With SOGGA, we obtain for a (010)-oriented surface of Al₅PAsSb₃ (space group Imm2) (slab thickness = 6.3 Å) (remark: doubtful: it includes the strain energy of another functional's geometry) a surface energy of 0.75 J/m^2. Calculations on RbAuS2 (space group P4/mbm) with PET-MAD-S 1.6 (machine-learned potential) yield a cell volume per atom of 26.8 Å³/atom. With PBEsol, we obtain for the (110) surface of NbFeIrAl (space group F-43m) (8.6 Å film) (remark: doubtful) a near-Fermi-level density of states (DOS, window half-width ≈ 0.2 eV) of 0.700 states/eV per atom, a degree of spin polarisation around EF of 1.42 % and a maximum atom-resolved spin moment of 1.379 Bohr magnetons. Calculations on TiNb₄Mo₅ (space group P4/mmm) with PET-MAD-S 1.6 (machine-learned potential) yield a ΔEf of -0.09 eV atom⁻¹. When MnO2 (β, P42/mnm) is measured, the work function is 5.38 eV (pyrolytic, high vacuum after heat treatment). Calculations on a (110)-oriented surface of manganese(IV) oxide (MnO₂) (space group I4/m) (slab thickness = 6.9 Å) with PBEsol (remark: not the ground state) yield a vacuum work function of 6.72 eV. With HSE06, we obtain for Ge replacing In in Mg₃In (space group P6₃/mmc) (site fraction 1/12) (remark: doubtful) a substitutional energy of 0.17 eV. With HSE06, we obtain for a (110)-oriented surface of Sc₄RhGa₃ (space group P4/mmm) (slab thickness = 9.3 Å) a near-Fermi-level density of states (DOS, window half-width ≈ 0.2 eV) of 0.546 states/eV per atom. Calculations on a sheet of Pt3TiTeSe7 (space group Cm) (1 layer) with HSEsol yield a theoretical smallest valence-to-conduction band gap at the same k-point of 1.468 eV. Calculations on a (010)-oriented surface of Ba₂Se₃ (space group P1̄) (slab thickness = 19.6 Å) with r2SCAN+SOC (remark: doubtful: it includes the strain energy of another functional's geometry) yield a surface energy of 0.46 J/m^2. With HISS, we obtain for a (001) film of Y2O3 (about 13 Å thick, with Lu for the outermost Y) an ionization potential (IP) of 5.96 eV. With HSE06, we obtain for Pt7Ag6 (space group R-3m) a theoretical bandgap energy of 0.00 eV. Calculations on CdSiSb₂ (space group I4̄2d) with HSE06 yield a cell volume per atom of 30.2 Å³/atom. With TASK, we obtain for CaMgZn₂Se₄ (space group Amm2) a CBM effective mass of 0.26 m0. With r2SCAN, we obtain for ZnMg₃S₄ (space group Fmm2) a CBM effective mass of 0.26 m0. With PET-OMat-S (machine-learned potential), we obtain for Co replacing vanadium in hexagonal vanadium diboride (site fraction 1/8) a substitutional energy of 2.53 eV. Calculations on AuAsTe (space group P21/c) with HSE06 (remark: doubtful: it includes the strain energy of another functional's geometry) yield a ΔEf of 0.01 eV atom⁻¹. With PBEsol, we obtain for Sc₂PdSi₂ (space group P4/mbm) a near-Fermi-level density of states (DOS, window half-width ≈ 0.2 eV) of 0.547 states/eV per atom, a VRH shear modulus G of 80.87 GPa, an E_Hill of 200.7 GPa, a single-crystal elastic constant C11 of 222.7 GPa, a single-crystal elastic constant C12 of 94.35 GPa and a single-crystal elastic constant C13 of 81.75 GPa. Calculations on a (112̄0)-oriented surface of ZrNiGe (space group P6₃mc) (slab thickness = 8.1 Å) with r2SCAN+rVV10 yield a surface energy of 2.47 J/m^2. With revTPSS, we obtain for a two-dimensional crystal of BiSb₃SeTe₅ (remark: doubtful) an E_vac − E_CBM of 4.33 eV. With PBEsol, we obtain for a (101)-oriented surface of Hf₄CoP (space group P4/mcc) (slab thickness = 8.1 Å) a vacuum work function of 3.71 eV. Calculations on Cr replacing Ti in LT-TiPtGe (site fraction 1/8) with PBEsol yield a net spin magnetisation per cell of 2 Bohr magnetons and a maximum atom-resolved spin moment of 2.289 Bohr magnetons. With N12, we obtain for Pb replacing In in InGaAlN₃ (space group P6₃mc) (site fraction 1/8) (remark: doubtful: it includes the strain energy of another functional's geometry) a substitutional energy of 2.42 eV. With r2SCAN, we obtain for a neutral Ni-on-Co antisite (site 3 of 5) in Fe5Co5PtNi (space group Imm2) (24-atom cell, from the pure elements) an energy of formation of 0.50 eV. Calculations on Ir replacing Pd in pyrite-type palladium dinitride (space group Pa3̄) (site fraction 1/16) with HSE06 (remark: doubtful: it includes the strain energy of another functional's geometry) yield a substitutional energy of 0.83 eV.